Calculated properties

Formula	Case	Method	Remark	Lower bound on the uptake rate on Ru(0001) relative to that on SiOCH at 150 °C, as log10	Upper bound on log10 of the uptake-rate ratio, Ru(0001) to SiOCH, at 150 °C
uncovered Ru(0001) compared with a SiOCH surrogate, methylated amorphous SiO2 carrying 2.8 Si-bound CH3 and 1.4 OH per nm²	initial uptake of bis(ethylcyclopentadienyl)ruthenium after the inhibitor diethyl sulfide (100 Pa; a full layer wherever it stays), precursor pressure at the surface 10 Pa	transition-state theory on r²SCAN+rVV10 (no better than guessing on published processes)	this method missed its lab check on sticking probabilities; first steps on ideal surfaces, not a film's selectivity; one patch of a glass that a learned potential made; the limits are for a further step that takes 1 s or no time; the slab may have a lower form; this approach missed its lab check on selectivity; uptake on Ru(0001) is rough; uptake on SiOCH may be too high	8.4	12.3